Simulation summary

Ir(111) surface with a 1/4 ML (2×2) oxygen overlayer in fcc hollow sites, C atom (bonded to H and 2 C, and to Ir of the surface) of intact adsorbed (1,3-cyclohexadiene)(methylcyclopentadienyl)iridium, adsorbed at a surface density of 0.98 × 10¹⁴ per cm² by RPBE ΔSCF on r2SCAN+rVV10 geometries (remark: not checked against measurements; partly dissociated, with a bond stretched by over 18%; a bond of the surface opens) -> core-level C 1s binding-energy shift (relative to C bonded to H, 2 C and Ir in gaseous Ir(MeCp)(chd), 1.42, 1.43 and 2.27 Å from its heavy neighbours, after adding the adsorbate-free surface's work function) -1.12 eV